First-principles data

Compound, Symmetry, Case, Theory, Remark, Result
orthorhombic TaRuP, "Pnma, #62", -, OFR2, -, density of states within about 0.4 eV of the Fermi level 0.339 states/eV per atom
orthorhombic Rh12TiAl3, "Fmm2, #42", -, r2SCAN, -, computed band gap 0.00 eV
tetragonal Zr2PtGe2, "P4/mbm, #127", -, BEEF-vdW, -, density of states within about 0.2 eV of the Fermi level 0.509 states/eV per atom
tetragonal hafnium orthosilicate (HfSiO4), "I4_1/amd, #141", "(1 1 0) surface plane, 9.3 Å slab", r2SCAN, -, surface energy 1.53 J/m2
tetragonal Ti3Zn2Ga, "P4/mmm, #123", "(1 1 0) surface plane, 5.9 Å slab", r2SCAN, -, mean distance to the nearest neighbour 2.717 Å; distance between the film's outermost nuclei 4.261 Å; shortest distance between two atoms 2.701 Å
orthorhombic Fe2Co5Ge, "Pbam, #55", -, HSE06, doubtful: it includes the strain energy of another functional's geometry, energy of formation -0.12 eV/atom
PdCu2Ag6, Immm, -, EAM (force field), -, volume 15.8 Å³/atom
tetragonal Ir2Ni, "I4/mmm, #139", "(0 0 1) surface plane, 21.6 Å slab", r2SCAN, -, work function 5.69 eV